Calculated properties

| crystal | system | method | remark | result |
|---|---|---|---|---|
| monoclinic HfO₂ with a fluorinated (001) face carrying bridging fluorine at an areal density of 7.6 nm⁻² | O atom (bonded to C) of intact adsorbed CO, coverage 0.95 per nm² | r²SCAN+rVV10 | one of several forms of this termination; the surface is metastable, as it has a lower form | bond length d(O-C) 1.12 Å; vertical distance above the highest heavy atom of the adsorbate-free surface 2.2 Å |
| (111)-oriented TiN with one NH on every N site of the next growth layer | O atom (in CO2; bonded to C, and to 3 Ti of the surface) of reacted CO2 (turned into CHNO2 (with NH from the slab, on Ti)), coverage 1.08 per nm² | r²SCAN+rVV10 | an idealized termination; other products may be lower | bond length d(O-C) 1.48 Å; adsorbate–surface O–Ti bond length 2.13 Å; vertical distance above the highest heavy atom of the adsorbate-free surface 0.0 Å |